Calculated properties

hydroxylated monoclinic HfO2(-111) surface (2.3 terminal OH/nm², 2.3 bridging OH/nm²), C atom (in C8H13HfO; bonded to 3 C and Hf) of the adsorbed product of the step O-H* + Hf(MeCp)2Me(OMe) → O-Hf(MeCp)Me(OMe)* + MeCpH, surface concentration Γ = 0.76 nm⁻² by r2SCAN ΔSCF on r2SCAN+rVV10 geometries (remark: not checked against measurements; the product may have lower forms) → core-level C 1s binding-energy shift (relative to C bonded to 3 C and Hf in gaseous Hf(MeCp)2Me(OMe)) -0.20 eV
the reaction cyclo[CH(O)CHCH2CH2CHCH]* → chd* + O* on Ir(100), chd: 1,3-cyclohexadiene by optB88-vdW//rev-vdW-DF2 (remark: the same calculation in rev-vdW-DF2 missed its lab check) → energy barrier for the surface reaction from the adsorbed initial state 0.92 eV
purple plague [Fm-3m, No. 225], bound B–vacancy pair, with the vacancy on the Al site, by RPBE on rescaled r2SCAN geometries (remark: not checked against measurements; the lowest interstitial has a host atom off its site, which may take a high barrier to reach) → base-10 logarithm of the number of vacancies per host atom needed to bind half of the boron atoms at 100 °C -28.2, base-10 logarithm of the number of vacancies per host atom needed to bind half of the boron atoms at 400 °C -15.7, base-10 logarithm of the number of vacancies per host atom needed to bind half of the boron atoms at 800 °C -9.9
diniobium nitride [P-31m, No. 162], osmium impurity atoms dissolved, chemical potentials bounded by the elemental phases or spontaneous vacancy formation, competing compounds not considered by optB86b-vdW on r2SCAN geometries (remark: not checked against measurements) → equilibrium Ea for interstitial diffusion from the ground-state site, Nb-rich 4.63 eV, equilibrium Ea for interstitial diffusion from the ground-state site, N-rich 6.21 eV
amorphous In-Ga-Zn-O (In:Ga:Zn = 3:2:1), In atom (bonded to 5 O; to 4 O without the defect; 3.50 Å from the defect) at interstitial H (charge -1; as H on metal; nearest metals In at 1.8 Å, Zn at 2.1 Å, Ga at 2.7 Å, Zn at 3.1 Å and Ga at 3.5 Å) by HSE06 on r2SCAN geometries (remark: such values missed their lab check, which had only other elements; a learned potential made the glass; usually not the lowest form at this charge) → ¹¹⁵In NMR quadrupolar coupling parameter C_Q -398 MHz
aluminum antimonide, substitutional W on the Al site (WAl), charge state +1, 2 unpaired electrons by r2SCAN meta-GGA → radial distance R of the 4 nearest Sb atoms from W 2.67 Å, W–Sb bond-stretching stiffness for each of the 4 Sb atoms closest to W 8.0 eV/Å²
shorted metal/Al0.67Sc0.33N/metal structure ((0001)-oriented wurtzite film, Ru(0001) electrodes), 10 cation layers thick, ordered alloy with zigzag minority-cation chains, hcp Ru strained to match the film, single domain, abrupt interfaces by r2SCAN+rVV10 (remark: not checked against measurements) → Ez in the film (+z along the out-of-plane polarization) 1.4 MV/cm
thermal Ni2Si ALD with Ni(PF3)4 as the precursor followed by SiH4 and then H2 as co-reactants on the Ni-terminated (100) face of δ-Ni2Si (b axis shortest, c axis longest), doses: 10 Pa for 2 s then 100 Pa for 10 s then 100 Pa for 10 s, with 5 s purges by a mean-field microkinetic model on rev-vdW-DF2 (worse than guessing on published processes) (remark: this model missed its lab check; growth from the precursor alone may be false; saturation is unsure, as dense layers rebuild the surface; unlimited, CVD-like growth from an endless supply of gas, off the film's composition; not yet steady) → net Ni atom uptake per ALD cycle at 100 °C 0.67 atoms/nm², net Si atom uptake per ALD cycle at 100 °C 1.3 atoms/nm², net Ni atom uptake per ALD cycle at 200 °C 0.49 atoms/nm², net Si atom uptake per ALD cycle at 200 °C 0.97 atoms/nm², net Ni atom uptake per ALD cycle at 300 °C 0.48 atoms/nm², net Si atom uptake per ALD cycle at 300 °C 0.96 atoms/nm²
Y,Ta-codoped polar orthorhombic HfO2 (Pca2₁) with 6.25% Y and 6.25% Ta on the cation sites, epitaxially strained to the (001) plane of the polar phase at 0% biaxial strain, in its own lowest-energy orientation, single Hf28Y2Ta2O64 SQS by r2SCAN+rVV10 → volume per cation 33.30 Å3, mean in-plane stress (tensile positive) 0.0 GPa
amorphous In-Zn-O with In:Zn = 2:1, In atom (with a share of the trapped electrons; neighbours O at 2.12, 2.15, 2.18 and 2.22 Å; nearest metal In at 2.78 Å; 1.96 Å from the defect) at an O vacancy (charge 0; the missing O was bonded to 3 In; nearest metals In at 1.9 Å, In at 2.0 Å, In at 2.5 Å, Zn at 3.0 Å and Zn at 3.1 Å) by r2SCAN ΔSCF (remark: not checked against measurements; a learned potential made the glass) → EB(In 3d) − ⟨EB(In 3d, defect-free film)⟩ -0.52 eV
gaseous SeCl(NHtBu), name: (tert-butylamido)chloroselenium by PBE0-D3(BJ)//ωB97X-D3(BJ) (remark: not checked against measurements) → IP_vert 8.51 eV, EA_ad (anion is a loosely bound fragment complex) 1.80 eV, vertical detachment energy (VDE) of the anion as a loosely bound fragment complex 3.78 eV
bare GaAs(110), surface Ga atom (bonded to H and 3 As; 0.1 Å below the adsorbate-free surface's top heavy atom) beside the adsorbed product of the step H2 → H* + H* (H2 dissociates at a bond to H), coverage 0.74 per nm² by r2SCAN ΔSCF on r2SCAN+rVV10 geometries (remark: its lab check passed, but had no case like this; the product may have lower forms) → XPS chemical shift of Ga 2p3/2 from the substrate component -0.22 eV, initial-state component of the Ga 2p3/2 binding energy shift with respect to the substrate line -0.50 eV, core-hole screening contribution to the Ga 2p3/2 BE shift relative to the substrate signal 0.28 eV
(0001) surface of α-quartz SiO2 bearing 9.7 geminal silanols per nm², band of the O-H stretch of weakly hydrogen-bonded OH bonded to Si (one mode per cell) at the reacting site after the step O-H* + HfCl4 → O-HfCl3* + HCl, simulation cell of 1.4 nm² by r2SCAN+rVV10 (remark: the product may have lower forms) → d_avg of the bonds involved in the stretching mode 0.965 Å, Cartesian interatomic force constant along the bond 47.8 eV/Å², H-bond contact distance between H and Cl 2.69 Å
Mg,Mo-codoped polar orthorhombic HfO2 (Pca2₁) with 6.25% Mg and 6.25% Mo on the cation sites, fully relaxed (zero stress), one Hf28Mg2Mo2O64 SQS realization, single ferroelectric domain, Voigt axes 1 ∥ long lattice vector and 3 ∥ P counted from fluorite by r2SCAN meta-GGA (remark: not checked against measurements) → elastic constant C11 304 GPa, elastic constant C22 381 GPa, elastic constant C33 381 GPa, elastic constant C23 119 GPa, elastic constant C13 79 GPa, elastic constant C12 112 GPa
the reaction ZrCl4* + AlH2* → AlH2Cl* + ZrCl3* on Al-terminated D023-ZrAl3(110) by harmonic transition-state theory on rev-vdW-DF2 (remark: this method missed its lab check on barriers) → log10(kf/s⁻¹) at 200 °C, per site at unit coverages 7.5, log10(kf/s⁻¹) at 300 °C, per site at unit coverages 8.4, log10(kf/s⁻¹) at 400 °C, per site at unit coverages 9.0, log₁₀(k_−1/s⁻¹), reverse step, per site with θ = 1 for each reacting adsorbate, T = 300 °C 11.0
silicon carbide [P63mc, No. 186], Mo_Si at a 90° Si-core Shockley partial on the (0001) basal plane, 4H polytype, Burgers vector 1/3⟨1-100⟩, line along ⟨11-20⟩, glide plane (0001), core structure: glide set, with the single-period reconstruction, one defect per 12.3 Å of line by r2SCAN meta-GGA (remark: this method missed its lab check in Si) → defect–dislocation binding energy for q = 0, positive for attraction 1.13 eV, defect–dislocation binding energy for q = +1, positive for attraction 1.29 eV